DFT results

L10 NiZn, neutral Ni antisite on the Zn site (NiZn), Zn-rich chemical potentials, 32 atoms per supercell, biaxial ε∥ = +3% in (001)
functional: GGA-PBE
E_f: 1.06 eV

tantalum niobium carbide (Ta2NbC3) [P-3m1], neutral Nb monovacancy (VNb), pure-element reservoirs, 24-atom supercell
functional: DFT-LDA
E_f: 4.98 eV

graphite (C) [P63/mmc], neutral C vacancy (site 1 of 2), 48-atom cell, from the pure elements
functional: SCC-DFTB+LJ (tight binding)
remark: doubtful: it includes the strain energy of another functional's geometry
E_f: 8.37 eV

gallium indium arsenide (Ga5InAs6) [P3m1], neutral Li in an interstitial position (Li_i), pure-element reservoirs, 36-atom supercell
functional: r2SCAN meta-GGA
remark: doubtful
E_f: 0.25 eV

GeSi2 [Imm2], neutral Si antisite on the Ge site (SiGe), 30-atom supercell, Ge-rich conditions
functional: SevenNet-0 (machine-learned potential)
E_f: 0.04 eV

Mg4SnGeSi2N8 [P1], neutral Mg monovacancy (VMg) (site 2 of 4), pure-element reservoirs, 32-atom supercell
functional: r2SCAN+rVV10
remark: doubtful: it includes the strain energy of another functional's geometry
E_f: 7.07 eV

fluorite-type PtAl2, neutral Pt monovacancy (VPt), 48-atom supercell, Al-rich conditions
functional: MACE-MPA-0 (machine-learned potential)
E_f: 0.84 eV

SiC3 [R3m], neutral C antisite on the Si site (CSi), -0.75% biaxial strain in the (0001) plane (cubic {111}), 28-atom supercell, Si-rich conditions
functional: GGA-PBEsol
E_f: -0.53 eV

ordered WS0.5Se1.5 [P3m1], neutral S monovacancy (VS), pure-element reservoirs, 24-atom supercell
functional: MACE-MPA-0 (machine-learned potential)
remark: doubtful: it includes the strain energy of another functional's geometry
E_f: 3.00 eV

zinc rhodium oxide (ZnRh2O4) [Fd-3m], neutral Rh antisite on the Zn site (RhZn), pure-element reservoirs, 56-atom supercell
functional: SevenNet-l3i5 (machine-learned potential)
E_f: 3.32 eV

InGaAlN3 [P3m1], neutral N interstitial, 36-atom cell, from the pure elements
functional: GGA-PBE
E_f: 3.23 eV

strontium zinc antimonide (SrZn2Sb2) [P-3m1], neutral Sr antisite on the Zn site (SrZn), pure-element reservoirs, 30-atom supercell
functional: PBE+D3
remark: doubtful: it includes the strain energy of another functional's geometry
E_f: -0.13 eV